HSE gives Cs2AgAu (Fm-3m) a computed smallest direct band-gap energy Eg,dir of 0.98 eV. r²SCAN gives NiTiS3 (R-3) a formation energy from the elements of -1.06 eV per atom. r²SCAN predicts that WRe3N (P6_3mc) has a V/N of 12.9 Å^3/atom. r²SCAN predicts that Li7Ti10Ni10Al11 (P-4m2) has a ρ_calc of 4.63 g/cm^3, a formation energy ΔEcp relative to the most competing phases of 27 meV per atom, an E_coh per atom of 4.27 eV per atom and a total DOS at the Fermi energy of 0.03 per eV per atom.